{"formula": "the gas-phase reaction MoCl5(NHtBu) → MoCl5 + NHtBu", "xc": "a collision-limit estimate on r2SCAN-D4//PBE0-D3(BJ)", "remark": "not checked against measurements", "log10(k∞,max/s⁻¹) at 200 °C": 3.8, "log10(k∞,max/s⁻¹) at 300 °C": 6.7, "log10(k∞,max/s⁻¹) at 400 °C": 8.7}
{"formula": "the gas-phase reaction LaCp2Cl → LaCp2 + Cl", "xc": "a collision-limit estimate on ωB97M(2)//PBE0-D3(BJ)", "remark": "not checked against measurements", "log10(k∞,max/s⁻¹) at 200 °C": -42.3, "log10(k∞,max/s⁻¹) at 300 °C": -32.2, "log10(k∞,max/s⁻¹) at 400 °C": -25.1}
{"formula": "gas-phase reaction AsCl2(NHtBu) → AsCl2 + NHtBu", "xc": "a collision-limit estimate on r2SCAN-D4//PBE0-D3(BJ)", "remark": "not checked against measurements", "log10(k∞,max/s⁻¹) at 200 °C": -8.3, "log10(k∞,max/s⁻¹) at 300 °C": -3.3, "log10(k∞,max/s⁻¹) at 400 °C": 0.1}
{"formula": "gas-phase reaction TiMe(NMe2)3 → TiMe(NMe2)2 + NMe2", "xc": "a collision-limit estimate on CCSD(T)//PBE0-D3(BJ)", "remark": "not checked against measurements", "log10(k∞,max/s⁻¹) at 200 °C": -19.0, "log10(k∞,max/s⁻¹) at 300 °C": -12.0, "log10(k∞,max/s⁻¹) at 400 °C": -7.2}
{"formula": "the gas-phase reaction TaF4(NiPr2) → TaF4 + NiPr2", "xc": "a collision-limit estimate on r2SCAN-D4//PBE0-D3(BJ)", "remark": "not checked against measurements", "log10(k∞,max/s⁻¹) at 200 °C": -17.7, "log10(k∞,max/s⁻¹) at 300 °C": -11.1, "log10(k∞,max/s⁻¹) at 400 °C": -6.5}
{"formula": "the gas-phase reaction Ge(NEtMe)4 → Ge(NEtMe)3 + NEtMe", "xc": "a collision-limit estimate on PBE0-D3(BJ)", "remark": "not checked against measurements", "log10(k∞,max/s⁻¹) at 200 °C": -10.3, "log10(k∞,max/s⁻¹) at 300 °C": -4.8, "log10(k∞,max/s⁻¹) at 400 °C": -0.9}
{"formula": "gas-phase reaction Mo(CO)5(NCMe) → Mo(CO)5 + MeCN", "case": "NCMe: acetonitrile", "xc": "a collision-limit estimate on ωB97M-V//PBE0-D3(BJ)", "remark": "not checked against measurements", "log10(k∞,max/s⁻¹) at 200 °C": 5.1, "log10(k∞,max/s⁻¹) at 300 °C": 7.4, "log10(k∞,max/s⁻¹) at 400 °C": 9.0}
{"formula": "gas-phase reaction YCp2Ph → YCp2 + Ph", "xc": "a collision-limit estimate on PBE0-D3(BJ)", "remark": "not checked against measurements", "log10(k∞,max/s⁻¹) at 200 °C": -17.4, "log10(k∞,max/s⁻¹) at 300 °C": -11.0, "log10(k∞,max/s⁻¹) at 400 °C": -6.5}
{"formula": "gas-phase reaction Ag(thd) → Ag + thd", "case": "thd: 2,2,6,6-tetramethyl-3,5-heptanedionato", "xc": "a collision-limit estimate on PBE0-D3(BJ)", "remark": "not checked against measurements", "log10(k∞,max/s⁻¹) at 200 °C": -6.8, "log10(k∞,max/s⁻¹) at 300 °C": -2.5, "log10(k∞,max/s⁻¹) at 400 °C": 0.6}
{"formula": "the gas-phase reaction PCl2(SMe) → PCl2 + SMe", "xc": "a collision-limit estimate on r2SCAN-D4//PBE0-D3(BJ)", "remark": "not checked against measurements", "log10(k∞,max/s⁻¹) at 200 °C": -8.5, "log10(k∞,max/s⁻¹) at 300 °C": -3.8, "log10(k∞,max/s⁻¹) at 400 °C": -0.5}
{"formula": "gas-phase reaction AsCl2(NH2) → AsCl2 + NH2", "xc": "a collision-limit estimate on PBE0-D3(BJ)", "remark": "not checked against measurements", "log10(k∞,max/s⁻¹) at 200 °C": -13.4, "log10(k∞,max/s⁻¹) at 300 °C": -7.9, "log10(k∞,max/s⁻¹) at 400 °C": -4.1}
{"formula": "gas-phase reaction TaCl5(py) → TaCl5 + pyridine", "case": "py: pyridine", "xc": "a collision-limit estimate on ωB97M(2)//PBE0-D3(BJ)", "remark": "not checked against measurements", "log10(k∞,max/s⁻¹) at 200 °C": 4.6, "log10(k∞,max/s⁻¹) at 300 °C": 7.1, "log10(k∞,max/s⁻¹) at 400 °C": 8.8}
{"formula": "gas-phase reaction ZrMe3 → ZrMe2 + Me", "xc": "a collision-limit estimate on CCSD(T)//PBE0-D3(BJ)", "remark": "not checked against measurements; a ground state's spin is unsure", "log10(k∞,max/s⁻¹) at 200 °C": -17.1, "log10(k∞,max/s⁻¹) at 300 °C": -11.1, "log10(k∞,max/s⁻¹) at 400 °C": -6.9}
{"formula": "gas-phase reaction Ga(EtCp)3 → Ga(EtCp)2 + EtCp", "xc": "a collision-limit estimate on PBE0-D3(BJ)", "remark": "not checked against measurements", "log10(k∞,max/s⁻¹) at 200 °C": -5.9, "log10(k∞,max/s⁻¹) at 300 °C": -1.0, "log10(k∞,max/s⁻¹) at 400 °C": 2.4}
{"formula": "gas-phase reaction GaBr3(C2H4) → GaBr3 + C2H4", "xc": "a collision-limit estimate on ωB97M-V//PBE0-D3(BJ)", "remark": "not checked against measurements; a ligand is only loosely held", "log10(k∞,max/s⁻¹) at 200 °C": 12.7}
{"formula": "gas-phase reaction LaCp2Ph → LaCp2 + Ph", "xc": "a collision-limit estimate on r2SCAN-D4//PBE0-D3(BJ)", "remark": "not checked against measurements", "log10(k∞,max/s⁻¹) at 200 °C": -14.8, "log10(k∞,max/s⁻¹) at 300 °C": -9.0, "log10(k∞,max/s⁻¹) at 400 °C": -4.9}
{"formula": "gas-phase reaction InMe2(OiPr) → InMe2 + OiPr", "xc": "a collision-limit estimate on CCSD(T)//PBE0-D3(BJ)", "remark": "not checked against measurements", "log10(k∞,max/s⁻¹) at 200 °C": -19.2, "log10(k∞,max/s⁻¹) at 300 °C": -12.5, "log10(k∞,max/s⁻¹) at 400 °C": -7.7}
{"formula": "the gas-phase reaction Mg(dmap)2 → Mg(dmap) + dmap", "case": "dmap: 1-dimethylamino-2-propoxo", "xc": "a collision-limit estimate on PBE0-D3(BJ)", "remark": "not checked against measurements", "log10(k∞,max/s⁻¹) at 200 °C": -29.2, "log10(k∞,max/s⁻¹) at 300 °C": -20.3, "log10(k∞,max/s⁻¹) at 400 °C": -14.1}
{"formula": "gas-phase reaction Cu(nacnac)(NCMe) → Cu(nacnac) + MeCN", "case": "NCMe: acetonitrile, nacnac: N,N'-dimethyl-2,4-pentanediiminato", "xc": "a collision-limit estimate on r2SCAN-D4//PBE0-D3(BJ)", "remark": "not checked against measurements", "log10(k∞,max/s⁻¹) at 200 °C": 4.8, "log10(k∞,max/s⁻¹) at 300 °C": 6.9, "log10(k∞,max/s⁻¹) at 400 °C": 8.4}
{"formula": "the gas-phase reaction Ga(nPr)3 → Ga(nPr)2 + nPr", "xc": "a collision-limit estimate on r2SCAN-D4//PBE0-D3(BJ)", "remark": "not checked against measurements", "log10(k∞,max/s⁻¹) at 200 °C": -8.9, "log10(k∞,max/s⁻¹) at 300 °C": -3.6, "log10(k∞,max/s⁻¹) at 400 °C": 0.1}
{"formula": "the gas-phase reaction SiCl(OMe)3 → SiCl(OMe)2 + OMe", "xc": "a collision-limit estimate on ωB97M(2)//PBE0-D3(BJ)", "remark": "not checked against measurements", "log10(k∞,max/s⁻¹) at 200 °C": -37.0, "log10(k∞,max/s⁻¹) at 300 °C": -27.1, "log10(k∞,max/s⁻¹) at 400 °C": -20.2}
{"formula": "gas-phase reaction BCl3(SMe2) → BCl3 + Me2S", "xc": "a collision-limit estimate on ωB97M(2)//PBE0-D3(BJ)", "remark": "not checked against measurements; at the collision or kT/h limit", "log10(k∞,max/s⁻¹) at 400 °C": 13.1}
{"formula": "gas-phase reaction Co(acnac)3 → Co(acnac)2 + acnac", "case": "acnac: 4-methylamino-3-penten-2-onato", "xc": "a collision-limit estimate on ωB97M-V//PBE0-D3(BJ)", "remark": "not checked against measurements; the functionals disagree widely; a ground state's spin is unsure", "log10(k∞,max/s⁻¹) at 200 °C": 3.9, "log10(k∞,max/s⁻¹) at 300 °C": 7.4, "log10(k∞,max/s⁻¹) at 400 °C": 9.8}
{"formula": "gas-phase reaction Si(iBu)(NMe2)3 → Si(NMe2)3 + iBu", "xc": "a collision-limit estimate on r2SCAN-D4//PBE0-D3(BJ)", "remark": "not checked against measurements", "log10(k∞,max/s⁻¹) at 200 °C": -15.0, "log10(k∞,max/s⁻¹) at 300 °C": -8.6, "log10(k∞,max/s⁻¹) at 400 °C": -4.1}